We ran self-consistent HSE06 on r2SCAN+rVV10 geometries on a capacitor stack at 0 V (film: wurtzite AlN (0001), both electrodes: Ru (0001)) (8 cation planes thick, hcp Ru strained to fit the film, abrupt single-domain model) (remark: not checked against measurements; sensitive to the k-mesh; a hybrid is unreliable in the metal) and found that its out-of-plane electric field in the film (negative if it opposes the polarization) is 0.2 MV/cm.

We ran scalar-relativistic MP2 on an isolated pair of neutral Cd and Sb atoms (lowest electronic state found, classical scattering by the repulsive part of the potential, by centre-of-mass energy) (remark: not checked against measurements) and found that its momentum-transfer cross section (at 100 eV) is 5.42 Å² and its momentum-transfer cross section (at 300 eV) is 3.58 Å².